wurtzite-structure AlN with 6.25% anion-site occupancy by oxygen and 2.08% charge-compensating metal-site vacancies, (0001)-oriented film, -1% biaxial strain, Al<sub>47</sub>N<sub>45</sub>O<sub>3</sub> supercell by DFT-PBEsol (remark: not checked against measurements) -> c-axis longitudinal speed of sound under open-circuit conditions 10.85 km s⁻¹
reaction of SiH<sub>3</sub>-NHSiH<sub>3</sub> (H-rich nitride or polysilazane model cluster) with liquid water to break the Si–N bond with the aid of H<sub>3</sub>PO<sub>4</sub>, explicit solvation by 3 further H2O, 1 mol dm⁻³ etchant, by an associative mechanism by ωB97M-V/SMD//B3LYP-D4 (remark: this method missed its lab check; ωB97M-V's Si-N barriers are far below those from measured etch rates) -> Gibbs energy of activation at 25 °C taken as the largest increase from the reactants or any preceding minimum 50.3 kJ/mol, log₁₀(k<sub>TST</sub>/s⁻¹) per bond (25 °C, [etchant] = 1 M) 4.0, log_10 of the per-bond second-order Eyring rate constant (M⁻¹ s⁻¹) at 25 °C in the dilute limit 4.0
isolated neutral Ne–As diatomic system, for the lowest-energy unrestricted determinant found by scalar-relativistic r2SCAN -> net number of unpaired electrons at 0.45 Å 1, net number of unpaired electrons at 0.5 Å 1, net number of unpaired electrons at 0.6 Å 1, net number of unpaired electrons at 0.7 Å 1, net number of unpaired electrons at 0.8 Å 1, net number of unpaired electrons at 0.9 Å 1
process SbClBr(g) + e⁻ → SbCl(g) + Br⁺(g) + 2e⁻ by PBE0-D3(BJ)//ωB97X-D3(BJ) (remark: not checked against measurements) -> minimum energy thermochemically required for the reaction at 0 K 14.50 eV
EtOH adsorbed on hydroxylated monoclinic HfO2(-111), with 2.3 terminal OH, 2.3 bridging OH and 2.3 H2O per nm², adsorbed without dissociation, 0.76/nm² by HSE06-D3//r2SCAN+rVV10 (remark: not checked against measurements) -> E<sub>ads</sub> (negative for stable adsorption) -1.19 eV
underdense amorphous InGaZnO<sub>4</sub> of density 5.24 g/cm³, In atom (neighbours O at 2.13, 2.18, 2.18, 2.23, 2.25 and 2.31 Å; nearest metal Zn at 3.17 Å; 3.55 Å from the defect) at interstitial H (charge 0; as H on metal; nearest metals Zn at 1.8 Å, In at 2.4 Å, Zn at 2.6 Å, In at 2.7 Å and Zn at 2.8 Å) by LAK on r2SCAN geometries (remark: a learned potential made the glass; the structure isn't a minimum in HSE06; this form is never the stable one in HSE06) -> local s spin magnetization inside the PAW sphere -0.002 electrons, p component of the local spin magnetization in the PAW sphere -0.002 electrons, on-site d spin population (PAW sphere) 0.000 electrons
zincblende ZnO with 25% Mg cation substitution, fully relaxed, single Zn<sub>36</sub>Mg<sub>12</sub>O<sub>48</sub> SQS by DFT-PBEsol (remark: not checked against measurements) -> energy relative to the wurtzite phase 16.2 meV per formula unit
α-quartz SiO<sub>2</sub>, Sn-on-Si substitution (Sn<sub>Si</sub>), charge -1, spin 1/2, about C1 symmetry, nucleus: O with 2 Si at 1.60 to 1.64 Å, 3.31 Å from the atom with the most spin by DD-PBE0 on HSE06 geometries (remark: a lower, rearranged state exists) -> ¹⁷O isotropic hyperfine coupling constant -15.9 MHz, axial component of the ¹⁷O hyperfine tensor, (A∥ − A<sub>iso</sub>)/2 -1.34 MHz, ¹⁷O quadrupole coupling constant -5.63 MHz, spin density integrated over the atom's Voronoi cell 0.029 electrons
In-Ga-Zn oxide (amorphous, 2:1:1 metal atomic ratio), O atom (bonded to 4 In; 2.61 Å from the defect) at an O vacancy holding one H (charge -1; as H on metal; the missing O was bonded to 3 In and 1 Ga; nearest metals In at 1.8 Å, In at 2.4 Å, Ga at 2.6 Å, In at 3.5 Å and In at 3.6 Å) by LAK on r2SCAN geometries (remark: such values missed their lab check; a learned potential made the glass; it may ionize in a larger cell; metals trap two of the electrons, and in HSE06 such forms are almost never as stable as charge +1; includes a lasting rearrangement of the glass) -> ¹⁷O quadrupolar coupling constant C_Q 2.63 MHz
gas-phase abstraction MoO2(acac)2 + H → MoO2(CH3C(O)CHC(CH2)O)(acac) + H2, acac: acetylacetonate by transition-state theory with Eckart tunneling on ωB97M-V//ωB97X-D3(BJ) (remark: not checked against measurements) -> log10 of the bimolecular rate constant in cm³/(molecule·s) at 100 °C (high-pressure limit) -14.9, log10 of the bimolecular rate constant in cm³/(molecule·s) at 200 °C (high-pressure limit) -14.1, log10 of the bimolecular rate constant in cm³/(molecule·s) at 300 °C (high-pressure limit) -13.5, log10 of the bimolecular rate constant in cm³/(molecule·s) at 400 °C (high-pressure limit) -13.0
GaN(0001), with OH on three in four of the top Ga atoms and H2O on the rest, after adsorbing 5.7 HCl per nm², 1.05 nm² cell by HSE06//r2SCAN+rVV10 (remark: a rebuilt layer, which a real surface needn't reach; the polar slab has an unscreened field; the starting surface has a lower form) -> ΔE<sub>vac</sub> vs. the unmodified surface (referenced to the potential deep in the slab) 0.72 eV
In-Ga-Zn oxide (amorphous, 3:1:2 metal atomic ratio), H atom (neighbours In at 1.89 Å (which has 4 O), In at 1.91 Å (5 O); nearest O at 2.33 and 2.35 Å) at an O vacancy holding one H (charge 0; as H on metal; the missing O was bonded to 3 In and 1 Ga; nearest metals Zn at 1.7 Å, Ga at 1.8 Å, In at 2.5 Å, Zn at 2.9 Å and Zn at 3.5 Å) by HSE06 on r2SCAN geometries (remark: a learned potential made the glass; this form is never the stable one in HSE06) -> local s spin magnetization inside the PAW sphere 0.005 electrons